At the HSE level, PdNiSn6 in P-1 shows a ΔEf of -0.1 eV/atom.
At the MACE-MPA-0+D3(BJ) (machine-learned potential) level, HfS2 in Pca21 shows a ΔEf of -1.6 eV/atom.
According to HSE, Nb3Ru5Cu4 in Pmmm has a ΔEf of -0.1 eV/atom.
According to GGA-PBEsol, Pb6S5Se in C2/m has a ΔEf of -0.5 eV/atom.
At the r²SCAN level, Mg3SnSe4 in I-42m shows a ΔEf of -1.1 eV/atom.
According to MACE-MPA-0 (machine-learned potential), Cs2YbBrCl3 in Cmme has a ΔEf of -2.3 eV/atom.
According to GGA-PBEsol, CuZnInSe3 in Cm has a ΔEf of -0.5 eV/atom.
At the WC level, Al6PSb5 in Pmmm (remark: doubtful: it includes the strain energy of another functional's geometry) shows a ΔEf of 0.1 eV/atom.
According to HSE, Ba2Au3P3 in Immm has a ΔEf of -0.6 eV/atom.
At the r2SCAN+rVV10 level, Pb2CdO2I2 in C2/m shows a ΔEf of -1.2 eV/atom.
At the r²SCAN level, Zn6S5Se in R3m shows a ΔEf of -1.0 eV/atom.
At the GGA-PBEsol level, PrAlH6 in R-3m shows a ΔEf of -0.3 eV/atom.
According to OFR2, Co3NiCu2 in Amm2 (remark: doubtful: it includes the strain energy of another functional's geometry) has a ΔEf of 0.1 eV/atom.
According to GGA-PBEsol, MnCoSi in I4mm has a ΔEf of -0.4 eV/atom.
According to BEEF-vdW, YReFe4 in F-43m has a ΔEf of 0.1 eV/atom.
At the rev-vdW-DF2 level, CuGeOS in P4/nmm shows a ΔEf of -0.6 eV/atom.